According to r²SCAN, CoNi12Ga2Sb (P4/mmm) has a mean atomic volume of 11.4 Å^3/atom. At the PBEsol level, Zr20Y17N40 (R-3m) shows a mean atomic volume of 13.2 Å^3/atom. At the r²SCAN level, AlBe3N3 (R3m) shows a mean atomic volume of 7.2 Å^3/atom. At the r2SCAN+U level, Mn4Co2O11 (P-1) shows a mean atomic volume of 9.1 Å^3/atom. At the r²SCAN level, In2Mg3O6 (C2/m) shows a mean atomic volume of 11.3 Å^3/atom. According to r²SCAN, Co5Si (P-3m1) has a mean atomic volume of 10.9 Å^3/atom. According to r²SCAN, ZnAu2Hf4 (Cmmm) has a mean atomic volume of 19.0 Å^3/atom. According to r²SCAN, InIrNi6 (Fm-3m) has a mean atomic volume of 12.0 Å^3/atom.